DFT results

compound  case  method  remark  result
silanol-terminated SiO<sub>2</sub> (α-cristobalite, (101) face) with 4.9 single ≡Si–OH sites per nm²  surface O atom (bonded to Si, and to Zr of the adsorbate; 0.4 Å below the adsorbate-free surface's top heavy atom) beside the adsorbed product of the step Zr-O-H* + Hf(NMe2)4 → Zr-O-Hf(NMe2)3* + HNMe2 (earlier: ZrCl4 binds at O-H and loses Cl as HCl, then H2O replaces the grafted group's Cl with OH, releasing HCl (three times)), at a coverage of 0.61/nm²  r2SCAN+rVV10  the product may have lower forms  bond distance R(O–Si) 1.61 Å; oxygen–zirconium bond distance to the adsorbate 1.97 Å
gas-phase reaction AlH3(NEtMe2) → AlH2(NEtMe2) + H  -  a collision-limit estimate on CCSD(T)//PBE0-D3(BJ)  not checked against measurements  log10 of the upper-bound first-order rate constant (s⁻¹) in the high-pressure limit at 200 °C -24.0; log10 of the upper-bound first-order rate constant (s⁻¹) in the high-pressure limit at 300 °C -16.9; log10 of the upper-bound first-order rate constant (s⁻¹) in the high-pressure limit at 400 °C -11.9
the aqueous cleavage of the Si-O bond of Si(OH)2F-OH by H3PO4  3 further explicit waters, etchant at 1 mol/L, associative path  r2SCAN-D4/SMD//B3LYP-D4  this method missed its lab check  Gibbs free energy of the reactant complex relative to the separated reactants at 25 °C 5.8 kJ/mol; activation free energy from the separated reactants to the first transition state (Si–O bond formation) at 25 °C 31.4 kJ/mol; Gibbs free energy at 25 °C of adduct intermediate Int1 referenced to the infinitely separated reactants 17.1 kJ/mol; Gibbs energy ΔG of the 2nd intermediate (addition complex) relative to the infinitely separated reactants at 25 °C 28.7 kJ/mol; free energy at 25 °C of the third activated complex (cleavage of the Si-O bond) with the separated reactants taken as zero 37.5 kJ/mol; product-complex free energy at 25 °C, referenced to the free reactants 6.8 kJ/mol
Rh(EtCp) adsorbed on Rh(111)  -  rev-vdW-DF2  -  minimum Rh(ads)-Rh(surf) bond distance 2.52 Å; longest C-C bond length in the adsorbate 1.52 Å; maximum Rh–C bond distance in the adsorbate 2.22 Å
non-crystalline SiO<sub>2</sub> on the (001) plane of beta-phase Ga<sub>2</sub>O<sub>3</sub>  Ga atom (bonded to 4 O at 1.82 to 1.86 Å; 4.6 Å into the β-Ga2O3 from the interface) in a stack  r2SCAN ΔSCF on HSE06 geometries  atoms' shifts narrowly missed their lab check; one small model of the interface  Ga 2p core-electron binding energy (CEBE) minus its mean inside the β-Ga<sub>2</sub>O<sub>3</sub> 0.01 eV
the reactant complex of the gas-phase silylation RhCl3 + Si2H6 → Rh(SiH3)Cl2 + SiH3Cl  singlet  ωB97X-D3(BJ)  -  length of the additional Rh-H bond between the two reactants 1.76 Å; Rh-H MBO (additional reactant–reactant bond) 0.33; length of the additional Rh-Si bond between the two reactants 2.66 Å; Rh-Si MBO (additional reactant–reactant bond) 0.33; Hirshfeld fragment charge (first reactant) -0.21 e
Cu_5 on ML 1T-PtSe<sub>2</sub>  lowest-energy isomer identified, without surface reaction  r2SCAN+rVV10  this method missed its lab check; the flat form isn't level  island binding energy per atom with respect to well-separated adatoms (> 0 if bound) 0.53 eV; E<sub>detach</sub> (one atom to an isolated adatom) 0.96 eV; energy per atom relative to the bulk metal 1.47 eV; binding energy per atom relative to free atoms (positive = bound) 2.66 eV
Sb on the Si site at the coincidence interface between tetragonal WSi<sub>2</sub>(110) and Ti-terminated TiN(111)  0.71 nm² of interface per solute atom, surface cell ratio 4:9, relative rotation 0.2°, residual TiN strain 1.2% / 0.4%  r²SCAN  this method missed its lab check; an idealized interface, with no sites tried inside the TiN; the conductor would break within itself first  Rice-Wang strengthening energy per solute atom (positive = strengthening, negative = embrittling), solute remaining on the TiN surface -2.76 eV; change in Griffith work of interfacial separation due to the solute, per unit area, solute on the TiN free surface after cleavage -0.62 J/m²
pristine C54 TiSi<sub>2</sub>(001)  surface Ti atom (bonded to 2 H and 8 Si; level with the adsorbate-free surface's top heavy atom) beside intact adsorbed H2, at a coverage of 0.64/nm²  RPBE ΔSCF on r2SCAN+rVV10 geometries  its lab check passed, but had no case like this; the thin slab distorts; the surface is metastable, as it has a lower form  Ti 2p3/2 core-level shift with respect to the substrate line 0.35 eV
hydrogen-free a-SiOC containing 9 at.% carbon (Si<sub>42</sub>C<sub>10</sub>O<sub>64</sub> cell)  one triplet O2 molecule  PBE0-D3(BJ) on r2SCAN+rVV10 geometries  not checked against measurements; the glass is a bond-switching model; the search can miss sites where the gas takes an electron or reacts  solution energy at the most stable site (relative to the free gas, negative if bound, median of 5 cells) -0.22 eV
vitreous HfAl<sub>2</sub>O<sub>5</sub>  one H2O molecule  PBE0-D3(BJ) on r2SCAN+rVV10 geometries  not checked against measurements; a learned potential made the glass; for the intact gas, which may also react with the glass; may be too low, as a cell with no path isn't counted; in some cells counted from a lower form of the glass, or the gas reacts beyond the saddle  2-cell median of the bottleneck energy on the easiest diffusion path through the glass, relative to the most stable site 2.46 eV
reaction C6H6* → cyclo[CCHCHCHCHCH]* + H* on Si-terminated tetragonal MoSi2(112) precovered with 16.9 Si per nm²  lateral cell area: 1.24 nm²  optB88-vdW//rev-vdW-DF2  the same calculation in rev-vdW-DF2 missed its lab check on clean surfaces' barriers; the surface itself rearranges; the layer rearranges into a lower form than its reference; the layer has a lower arrangement that the search missed; counts from the reactant's rearranged layer; the top may be too high, as its layer is in a higher form than the reactant's  forward activation barrier from the adsorbed reactant 1.57 eV; activation barrier for the back reaction starting from separately adsorbed products 2.36 eV